Simulation summary

According to N12, N1 Sc1 Ti2 (space group R-3m) (cell parameters taken from Ti2GaN) has a N(E) within ~0.2 eV of E_F of 0.920 states/eV per atom and a mean Fermi velocity ⟨v_F⟩ of 2.493 10⁵ m/s.
According to HSE06, C2 Ta3 (space group Cmcm) has a N(E) within ~0.2 eV of E_F of 0.318 states/eV per atom.
According to N12, Au2 Mo1 (space group Cmcm) has a mean atomic volume of 16.6 Å3/atom.
According to PBEsol, Ni3 Rh2 (space group Immm) (remark: doubtful) has a net magnetic moment μ of 0.14 Bohr magnetons per atom.